Calculated properties

DD-PBE0 on HSE06 geometries run on Si (silicon), complex formed by a Pt substitutional and an interstitial Na atom (Pt_Si–Naᵢ), charge 0, spin 1/2, about C1 symmetry, nucleus: Pt with 4 Si at 2.32 to 2.38 Å and 1 Na at 2.67 Å, part of the defect and with the most spin (remark: transition-metal guests' couplings missed their lab check; the ground state is unsure; much of the isotropic part may be the PAW potential's error; the orbital term is left out, and may be large) finished: isotropic ¹⁹⁵Pt hyperfine coupling a = -201 MHz
DFT-HSE06 run on 4H-silicon carbide in P6₃mc, No. 186, Pt substitutional on Si (Pt_Si), 4H polytype, charge +1, spin 1/2, on the hexagonal site of Si, about Cs symmetry, nucleus: Pt with 4 C at 2.01 to 2.07 Å, part of the defect and with the most spin (remark: transition-metal guests' couplings missed their lab check; much of the isotropic part may be the PAW potential's error; the orbital term is left out, and may be large) finished: isotropic ¹⁹⁵Pt hyperfine coupling a = -632 MHz